Q: What does PBEsol on HSE06 geometries give for the (Nb_Hf–F_i) defect complex in monoclinic hafnium oxide (charge -1, spin 1/2, about C1 symmetry, nucleus: Nb with 7 O at 2.02 to 2.35 Å and 1 F at 2.50 Å, part of the defect and with the most spin)?
A: The integrated spin magnetization in the atom's Voronoi volume is 0.735 electrons.

Q: What does PBEsol on HSE06 geometries give for Mg on Si's site next to Ti on Si's site in 4H-SiC [P63mc] (4H polytype, charge -1, spin 1/2, on the quasi-cubic site of Si and the quasi-cubic site of Si, about C1 symmetry, nucleus: Si with 4 C at 1.85 to 1.88 Å, 1.85 Å from the atom with the most spin)?
A: The integrated spin magnetization in the atom's Voronoi volume is 0.006 electrons.